Simulation summary

When orthorhombic MoTi7N8 (#65) is calculated with r2SCAN meta-GGA, the magnetic moment per atom is 0.0 μB/atom.
When cubic Re2WNb (#225) is calculated with r2SCAN meta-GGA, the magnetic moment per atom is 0.0 μB/atom.
When monoclinic NbTeI (#12) (scheme: MBD-FI, parts: layers) is calculated with HSE06+TS (on r2SCAN+D4's structures), the E_exf (HSE06+TS) is 23.6 meV Å⁻².
When tetragonal Al3Fe2 (#139) is calculated with r2SCAN meta-GGA, the max. atomic moment is 1.23 μ_B, the Js is 0.00 T, the absolute DOS spin polarization at EF is 0.00 % and the energy of the lowest non-ferromagnetic order relative to the ferromagnetic state is -38 meV per magnetic atom.